Computed values

According to DFT (r2SCAN), the (001) surface of La3NS3 [Pnma] (ending in half a plane of S over S) has a specific surface energy of 0.5 J m⁻².
At the r²SCAN+rVV10 level, the (310) surface of Cd2ZnSe2S [Cmc21] (ending in CdSe over CdZnSeS) shows a specific surface energy of 0.5 J m⁻².
At the DFT (r2SCAN) level, the (111) surface of La2MgO4 [Cmce] (ending in O over La, La, O and O) shows a specific surface energy of 1.2 J m⁻².
At the DFT (r2SCAN) level, the magnesium carbodiimide (10-10) surface [P6₃/mmc] (outermost layer CN₂, subsurface 2 Mg) shows a specific surface energy of 0.7 J m⁻².